First-principles data

We ran r2SCAN meta-GGA on Ca2Pd6As3 (#157) and found that its near-Fermi-level density of states (DOS, window half-width ≈ 0.4 eV) is 0.315 states/eV per atom.

We ran TASK on the As(Zn) defect (site 1 of 2) in α-trizinc divanadate (1 out of 6) and found that its total spin moment per cell is 1 μ_B and its largest atomic spin magnetic moment is 1.061 μ_B.

We ran rVV10 on a sheet of MnPSe4 (#12) (layer count 2) and found that its WF is 5.34 eV.

We ran PET-MAD-S 1.6 (machine-learned potential) on Zr4PdAu (#123) and found that its formation energy per atom is -0.47 eV atom⁻¹.